At the PBE level, Dy<sub>2</sub>MnSi<sub>4</sub> (dysprosium manganese silicide) (Cmcm) shows a volume per atom of 18.9 Å^3/atom.